{"formula": "InGaZnO4 in the amorphous phase", "case": "O atom (bonded to 2 In and 1 Ga; 3.48 Å from the defect) at an O vacancy holding one H (charge -1; as H on metal; the missing O was bonded to 3 In and 1 Ga; nearest metals Ga at 1.5 Å, Zn at 1.9 Å, Ga at 2.2 Å, Zn at 3.2 Å and Ga at 3.3 Å)", "xc": "DFT (r2SCAN)", "remark": "not checked against measurements; a learned potential made the glass; metals trap two of the electrons, and in HSE06 such forms are almost never as stable as charge +1; without the cell's charged background, about 0.2 eV higher per unit of positive charge; with the core hole its sign may differ", "initial-state O 1s core-level binding energy shift relative to the O average in the defect-free film [eV]": -0.28, "initial-state O 1s core-level shift (CLS) from the same atom's binding energy in the pristine structure [eV]": -0.13}